DFT results

Within r2SCAN+rVV10, tricarbonyl(trimethylenemethane)ruthenium adsorbed on a full inhibitor layer of acetylacetone (enol) (bound by Hacac → C5H7O2* + ½ H2; 2.4 per nm²), less one molecule per cell, on clean Pt(111) surface (1.67 nm² cell) is found to have a d(C_ads–Pt_surf), shortest of 1.97 Å, a vertical distance of the precursor's Ru above the undisturbed layer's highest heavy atom of -1.4 Å and a Bader charge of the adsorbate of -0.29 e.